Calculated properties

Q: What does LDA give for a (112̄0)-oriented surface of Ta₂W₂Mo in R3̄m, rhombohedral (thickness t = 9.0 Å)?
A: The density of states within about 0.2 eV of the Fermi energy is 0.760 states/eV per atom.

Q: What does r2SCAN give for a (010) film of BaSr2FeO5 (about 12 Å thick (on the ordered crystal's own axes), with Se for the outermost O)?
A: The largest atomic spin magnetic moment is 3.912 μB.

Task: estimate the r2SCAN result for an Ir substitutional on Ru (Ir(Ru)) (next to 4 Al, 6 Ru and 4 Ta) in TaRu₅Al₄ in P4/mmm, tetragonal (1/20 substitution).
Answer: ΔE_sub -0.38 eV

Task: estimate the HSE06+D3 result for a 2D slab of CBiO₃ in R3̄m, rhombohedral (1 ML).
Answer: calculated smallest direct gap 3.361 eV